Computed values

Q: What does ωB97M-V//ωB97X-D3(BJ) give for the gas-phase electron-impact dissociative ionization TiCl2(NH3) + e⁻ → Cl⁺ + TiCl(NH3) + 2e⁻ (remark: not checked against measurements; a ground state's spin is unsure)?
A: The reaction threshold energy from thermochemistry at 0 K is 18.24 eV.